Calculated properties

Zr2Ti3Co2 (C2/m) | DFT (r2SCAN) | small-sphere absorption in water over the 400–700 nm range 11 μm²/μm³ | small-sphere absorption in water over the 700–1350 nm range 4.0 μm²/μm³
YMg3Zn4 (P4/mmm, #123) | DFT (r2SCAN) | small-sphere absorption in water over the 400–700 nm range 13 μm²/μm³ | small-sphere absorption in water over the 700–1350 nm range 3.4 μm²/μm³
TiTaRh2 (P4/mmm, #123) | DFT (r2SCAN) | small-sphere absorption in water over the 400–700 nm range 11 μm²/μm³ | small-sphere absorption in water over the 700–1350 nm range 3.7 μm²/μm³
YPd3Au3 (R-3) | DFT (r2SCAN) | small-sphere absorption in water over the 400–700 nm range 19 μm²/μm³ | small-sphere absorption in water over the 700–1350 nm range 5.8 μm²/μm³
MnBe12 (I4/mmm) | DFT (r2SCAN) | small-sphere absorption in water over the 400–700 nm range 12 μm²/μm³ | small-sphere absorption in water over the 700–1350 nm range 5.6 μm²/μm³
Ba2AgAl2 (C2/c, #15) | DFT (r2SCAN) | small-sphere absorption in water over the 400–700 nm range 19 μm²/μm³ | small-sphere absorption in water over the 700–1350 nm range 5.7 μm²/μm³
La2Sb (I4/mmm, #139) | r²SCAN+rVV10 | small-sphere absorption in water over the 400–700 nm range 18 μm²/μm³ | small-sphere absorption in water over the 700–1350 nm range 7.5 μm²/μm³
YHfPd6 (P4/mmm) | DFT (r2SCAN) | small-sphere absorption in water over the 400–700 nm range 7.0 μm²/μm³ | small-sphere absorption in water over the 700–1350 nm range 2.3 μm²/μm³
Pd5SnP (P4/mmm, #123) | DFT (r2SCAN) | small-sphere absorption in water over the 400–700 nm range 17 μm²/μm³ | small-sphere absorption in water over the 700–1350 nm range 5.1 μm²/μm³
LaPd2SnSb (P4/nmm, #129) | DFT (r2SCAN) | small-sphere absorption in water over the 400–700 nm range 20 μm²/μm³ | small-sphere absorption in water over the 700–1350 nm range 8.6 μm²/μm³
Zr3Ru (P4/mmm, #123) | DFT (r2SCAN) | small-sphere absorption in water over the 400–700 nm range 12 μm²/μm³ | small-sphere absorption in water over the 700–1350 nm range 5.2 μm²/μm³
SrNiPdSn2 (I-4m2, #119) | DFT (r2SCAN) | small-sphere absorption in water over the 400–700 nm range 24 μm²/μm³ | small-sphere absorption in water over the 700–1350 nm range 10 μm²/μm³